The complex formed by a tantalum dopant on a zirconium site and a strontium dopant on a zirconium site in monoclinic zirconia (in its lowest form at each charge) was studied in HSE (remark: not checked against measurements), where its (2−/1−) charge transition level above the VBM equals 4.96 eV, its pressure coefficient of ε(-1/-2) − EV equals 10 meV/GPa and its pressure derivative of the (-1/-2) level depth below the conduction-band minimum equals -13 meV/GPa.

Within r²SCAN on HSE06 geometries, the complex formed by a niobium dopant on a hafnium site and a nitrogen dopant on an oxygen site in m-hafnium oxide (charge -1, spin 1/2, on the O site with 4 Hf at a mean 2.20 Å, about C1 symmetry, nucleus: O with 3 Hf at 2.13 to 2.25 Å and 1 Nb at 2.17 Å, 2.17 Å from the atom with the most spin) (remark: in a test radical the isotropic part was over 25% off the all-electron value) is found to have an isotropic part of the ¹⁷O hyperfine tensor of -2.08 MHz and an anisotropic part b of the ¹⁷O hyperfine interaction (A∥ = a_iso + 2b) of -2.56 MHz.

Within HSE, Si on Ga's site with added H near the interface of Al2O3 on GaN(0001) (6.1 Å into the GaN from interface 1, the Ga face, (0001), of GaN against Al2O3) (remark: one site in one model; a metastable level; the passivant doesn't stay bonded at the defect; this method missed its lab check) is found to have a thermodynamic charge transition level ε(+1/0) referenced to the GaN valence band maximum of 1.39 eV.

Within HISS, N_O-F complex near the a-SiO₂/a-InGaZnO₄ interface (3.0 Å into the amorphous InGaZnO4 from interface 1) (remark: one site in one model; a metastable level in HSE06; the glass itself may hold the carrier; includes a wider rearrangement of the stack; its depth differs with its charge; the same calculation in HSE06 missed its lab check) is found to have an Et − Ev (+1/0), a-InGaZnO₄ of 3.01 eV and an Et − Ev (0/-1), a-InGaZnO₄ of 3.44 eV.

gaseous Mo(O)MeCl (name: chloro(methyl)oxomolybdenum) was studied in binary-encounter-Bethe (BEB) theory on G0W0 levels//ωB97X-D3(BJ) (remark: not checked against measurements), where its total electron-impact ionization cross section at 10 eV equals 0.0779 Å², its total electron-impact ionization cross section at 12 eV equals 0.461 Å², its total electron-impact ionization cross section at 15 eV equals 1.99 Å², its total electron-impact ionization cross section at 20 eV equals 5.11 Å², its total electron-impact ionization cross section at 30 eV equals 9.17 Å² and its total electron-impact ionization cross section at 50 eV equals 12.4 Å².

polar orthorhombic (Pca21) Hf₀.₅Zr₀.₅O₂ with C on 3.12% of the anion sites and compensating vacancies on 3.12% of the O sites (stress-free, one quasi-random Hf16Zr16C2O60 cell, lowest unconstrained path found for polarization reversal in 32 formula units) was studied in GGA-PBEsol (remark: not checked against measurements), where its ferroelectric switching barrier equals 44.3 meV per formula unit.

Within DD-PBE0 on HSE06 geometries, the complex formed by a carbon dopant on a nitrogen site and a carbon dopant on a nitrogen site in AlN (aluminum nitride) (charge -1, spin 1/2, about Cs symmetry, nucleus: Al with 3 N at 1.90 to 1.91 Å and 1 C at 1.96 Å, 4.71 Å from the atom with the most spin) (remark: the isotropic part lacks core polarization) is found to have an a_iso(²⁷Al) of 66.4 MHz and a ²⁷Al dipolar hyperfine coupling b (A∥ = a_iso + 2b) of 10.3 MHz.

Within rev-vdW-DF2//r²SCAN+rVV10, the etch step H(g) → H (on its neighbour Ge), with the surface's Ge-Ge parted (the first reaction of H• near the Ge-Ge back bond of (*Ge)2(*GeH)GeH) on Ge(100)-(2×1), with one H on each dimer atom (1.28 nm² cell) (remark: not checked against measurements) is found to have a reaction energy from the separated reactants to the product of -1.16 eV.

An iron dopant on a titanium site in rutile titanium dioxide [P4₂/mnm, No. 136] (net spin 5 μB at charge -1 and 4 μB at charge -2) was studied in DD-r²SCAN (remark: depends on the cell's size), where its total mass-weighted distortion ΔQ (-1/-2) equals 2.18 amu^½ Å and its maximum atomic displacement between charge states -1 and -2 equals 0.10 Å.

Within r²SCAN+rVV10 on rev-vdW-DF2 geometries, an ordered monolayer of the amine C6H7N (R-NH2 → RNH2*, R = phenyl) on bare Au(111) (3.92 molecules per nm², 2 per cell) (remark: not checked against measurements; without the herringbone reconstruction; not every molecule is bonded to the surface) is found to have an energy change per molecule on reaction of the gas with the uncoated surface (negative if energy is released) of -1.02 eV.

gaseous Fe(CO)2(NO)2 (name: dicarbonyldinitrosyliron) was studied in G0W0@ωB97X-D3(BJ)//ωB97X-D3(BJ) (remark: not checked against measurements; spin-contaminated), where its binding energy of the occupied level numbered 13 from the HOMO, degenerate sets counted once equals 15.5 eV, its binding energy of the occupied level numbered 14 from the HOMO, degenerate sets counted once equals 16.0 eV, its binding energy of the occupied level numbered 15 from the HOMO, degenerate sets counted once equals 16.2 eV, its binding energy of the occupied level numbered 16 from the HOMO, degenerate sets counted once equals 16.5 eV, its binding energy of the occupied level numbered 17 from the HOMO, degenerate sets counted once equals 16.8 eV and its binding energy of the occupied level numbered 18 from the HOMO, degenerate sets counted once equals 17.1 eV.

vacancy-compensated Mg-doped Pca2₁ HfO₂, Mg on 6.25% of cation sites and vacancies on 3.12% of O sites ((111) film at -2% biaxial strain, one quasi-random Hf30Mg2O62 cell) was studied in r²SCAN+rVV10 (remark: not checked against measurements), where its a-axis lattice constant equals 5.172 Å, its lattice parameter b equals 4.994 Å and its c lattice parameter equals 5.019 Å.

the product complex of the gas-phase abstraction Ni(tmeda)Cl2 + O → Ni(CH3N(CH3)CH2CHN(CH3)CH3)Cl2 + OH (triplet; tmeda: tetramethylethylenediamine) was studied in ωB97M-V//ωB97X-D3(BJ) (remark: not checked against measurements), where its ΔH(298 K) relative to separated reactants equals -289.8 kJ/mol.

Within r²SCAN, an In atom (bonded to 6 O; 3.93 Å from the defect) at interstitial H (charge -1; as a hydroxyl; nearest metals Zn at 2.5 Å, Zn at 2.5 Å, Zn at 2.5 Å, Zn at 2.6 Å and Zn at 3.1 Å) in amorphous In-Zn-O with In:Zn = 1:5 (remark: such values missed their lab check, which had only other elements; a learned potential made the glass; it may ionize in a larger cell; metals trap two of the electrons, and in HSE06 such forms are almost never as stable as charge +1) is found to have a ¹¹⁵In quadrupolar coupling constant C_Q of 162 MHz and an EFG asymmetry parameter η of 0.46.

Within HSE06 at r²SCAN's lattice, the complex formed by a zirconium dopant on a lanthanum site and an aluminum dopant on a lanthanum site in hexagonal lanthanum oxide [P-3m1, No. 164] (charge -1, C1 symmetry, local vibrational mode: the 3rd highest of 4 found about its light atoms, mostly of atoms other than the defect's Al) (remark: its lab check passed, but had no case like this) is found to have a harmonic vibrational frequency of 664 cm-1.

A fluorine dopant on a tellurium site in CdTe (cadmium telluride) (net spin 1 μB at charge 0 and 0 μB at charge -1) was studied in DD-r²SCAN (remark: one charge is never the lowest (negative U); it has rearranged away from the named sites), where its total mass-weighted distortion ΔQ (0/-1) equals 8.83 amu^½ Å and its maximum atomic displacement between charge states 0 and -1 equals 0.68 Å.

the (V_O + H) complex near the SiO₂/Si₀.₂₅Ge₀.₇₅(001) interface, Si₀.₂₅Ge₀.₇₅ relaxed (0.0 Å into the amorphous SiO2 from interface 1) was studied in r²SCAN (remark: one site in one model; not checked against measurements), where its energy gained by binding H, relative to interstitial H 8.6 Å into Si₀.₂₅Ge₀.₇₅, for EF at the Si₀.₂₅Ge₀.₇₅ valence-band edge equals 0.45 eV, its binding energy (bound if positive) versus interstitial H at a depth of 8.6 Å in Si₀.₂₅Ge₀.₇₅, Fermi energy at mid-gap of Si₀.₂₅Ge₀.₇₅ equals 0.59 eV and its ΔEb (positive if bound) with respect to H_i 8.6 Å deep in the Si₀.₂₅Ge₀.₇₅, EF = E_CBM(Si₀.₂₅Ge₀.₇₅) equals 0.59 eV.

An N atom (in NH; bonded to H, and to 3 Ir of the surface) of the adsorbed product of the step NH2* → NH* + H* (earlier: NH2 is adsorbed alone) on clean Ir(111) (coverage 0.98 per nm²) was studied in r²SCAN+rVV10 (remark: the product may have lower forms), where its N-H bond distance equals 1.01 Å, its shortest N–Ir_surf bond distance equals 1.99 Å, its longest adsorbate–surface N–Ir bond equals 2.02 Å and its height h above the top non-H atom of the adsorbate-free slab equals 1.3 Å.

Randomly distributed substitutional W on Al sites in CuAl₂ (copper dialuminide) [I4/mcm, No. 140] (2.9 per 100 lattice sites, or 4% of the Al sites) was studied in r²SCAN on PBEsol geometries, where its estimated relative weight of Cu states in the Fermi-level PDOS equals 45 %, its estimated relative weight of Al states in the Fermi-level PDOS equals 34 % and its estimated relative weight of W states in the Fermi-level PDOS equals 21 %.

an O monovacancy close to the am-SiO₂/beta-Ga₂O₃(-201) heterointerface (6.1 Å into the β-Ga2O3 from interface 2, at a site bonded to 4 Ga) was studied in HSE (remark: one site in one model), where its spin-only total magnetic moment of the supercell, charge state +1 equals 1 μ_B, its d(Ga–Ga), shortest across the vacancy in the +1 charge state equals 3.22 Å and its largest Hirshfeld-projected spin on any one atom, an Ga atom, charge state +1 equals 0.41 μ_B.

One impact of a neutral 15 eV Ar atom on free-standing single-layer graphene (incident along the normal, aimed at a point 0.1 Å from the middle of the widest gap between the top atoms, on a line that passes 1.32 Å from C at the top and 1.36 Å from C at the top, slab at 0 K) was studied in r²SCAN molecular dynamics (remark: one trajectory, not a mean), where its final kinetic energy of the remaining atoms after 142 fs equals 7.78 eV, its rise in the system's potential energy when the run ends at 142 fs equals 5.12 eV and its final energy loss to the surrounding solid through damping after 142 fs equals 0.64 eV.

Within r²SCAN+rVV10, the band of the bend of CH bonded to two C and Ru (the 4th highest in wavenumber of 5 such; 2 modes per cell) at the reacting site after the step O-H* + Ru(EtCp)2 → O-Ru(EtCp)* + EtCpH on hydroxylated alpha-Al₂O₃ (0001) carrying 15.3 × 10¹⁴ bridging OH/cm² (1.4 nm² cell) (remark: such values missed their lab check in r2SCAN+rVV10; the product may have lower forms) is found to have a mean harmonic wavenumber weighted by IR intensity of 894 cm-1.

The band of the bend of OH bonded to Si (mixed with the Si-O stretch of OH bonded to Si; motion of the slab's own bonds; one mode per cell) at the reacting site before the step O-H* + Hf(MeCp)2Me(OMe) → O-Hf(MeCp)2Me* + MeOH on low-cristobalite SiO₂(101) (single-silanol coverage: 4.9 nm⁻²) (1.6 nm² cell) was studied in r²SCAN+rVV10, where its band composition (share of the assigned motion) equals 63 %.

Within r²SCAN, a Zn atom (bonded to 5 O; to 4 O without the defect; 3.35 Å from the defect) at an O vacancy (charge +2; the missing O was bonded to 4 Zn; nearest metals Zn at 1.6 Å, Zn at 1.9 Å, Zn at 2.2 Å, Zn at 2.5 Å and Zn at 3.1 Å) in amorphous Ga-Zn-O with Ga:Zn = 1:5 (remark: not checked against measurements; a learned potential made the glass; includes a lasting rearrangement of the glass; without the cell's charged background, about 0.2 eV higher per unit of positive charge; with the core hole its sign may differ) is found to have an initial-state chemical shift of the Zn 1s binding energy from its mean in the defect-free film of 0.10 eV and an initial-state ΔBE(Zn 1s) vs. the same atom without the defect of -0.45 eV.